Compound & Space group & Case & Method & Remark & Result \\
\hline
rhombohedral As3In8PSb4 & R3m & - & DFT (r2SCAN) & metallic, and in good metals electrons carry most of the heat; the lattice part leaves out scattering by electrons, so may be too high & lowest q = 0 optical phonon frequency ν_opt (minus sign if imaginary) 20.36 cm-1; direction-averaged lattice contribution to the thermal conductivity at 300 K 8.852 W m-1 K-1; in-plane (⊥ c) lattice thermal conductivity at 300 K 9.468 W m-1 K-1; c-axis lattice thermal conductivity at 300 K 7.620 W m-1 K-1; orientation-averaged phonon thermal conductivity at 300 K for isotopically pure material 8.879 W m-1 K-1 \\
V2ZnN & R-3m & on the lattice of Ti2ZnN & HSE12s & - & density of states N(E) averaged over approximately EF ± 0.2 eV 0.498 states/eV per atom; average band velocity magnitude at EF 3.813 10⁵ m/s \\
tetragonal BaHHgSb & P4/nmm & - & hybrid DFT (HSE06) & - & theoretical band-gap energy 0.00 eV \\
ThSi2-type Si2Y & I41/amd & +1.5% biaxial strain in (001), no Poisson relaxation & SCAN & - & density of states N(E) averaged over approximately EF ± 0.2 eV 0.428 states/eV per atom \\
monoclinic Mg5SSe2Te2 & Cm & - & PBEsol+D3(BJ) & - & harmonic mean of the directional hole effective masses 0.598 m_0; energy of mixing ΔE_mix (reference states: Mg5Se3Te2 and Mg5S3Te2, both in space group Imm2) 1.551 meV/atom \\
cubic IrMgNbZn & F-43m & - & SevenNet-0 (machine-learned potential) & - & longitudinal wave speed cL in a polycrystal 4.257 km s⁻¹; vt (polycrystal) 1.425 km s⁻¹; Debye temperature ΘD from the average sound velocity 190.8 K \\
tetragonal CoPb2 & I4/mcm & - & DFT (PBEsol) & - & K0 89 GPa \\
triclinic Bi3Ir4P4Sb & P1 & - & PET-OMat-S (machine-learned potential) & - & vt (polycrystal) 2.576 km s⁻¹; Debye temperature ΘD from the average sound velocity 314.3 K \\
monoclinic AlGaSi4Y4 & C2/m & - & r2SCAN-L & - & E_f -0.71 eV atom⁻¹ \\
orthorhombic GePtSr2 & Amm2 & - & DFT (r2SCAN) & - & electron-phonon resistivity at 300 K 64.0 micro-ohm cm \\
Mg2Cd2Te3S & Cm & - & DFT (PBEsol) & - & E_f -0.70 eV atom⁻¹ \\
tetragonal BGa4P5 & I-4 & - & DFT (PBEsol) & - & me* 0.31 m_0 \\
Ti2CoIn & F-43m & - & DFT (PBEsol) & without LO-TO splitting & highest Γ-point phonon frequency 263 cm-1 \\
orthorhombic AuPt2Y2 & Immm & - & optB88-vdW & doubtful: the average over energy may be far from the value at the Fermi level itself, and can even change the other way & density of states N(E) averaged over approximately EF ± 0.2 eV 0.448 states/eV per atom \\
CdI2-type HfS2 & - & +1% (0001) biaxial strain & r2SCAN+D3(BJ) & - & theoretical smallest valence-to-conduction band gap at the same k-point 2.209 eV \\
TiAg2In & F-43m & - & SCAN & - & cell volume per atom 17.8 A^3/atom \\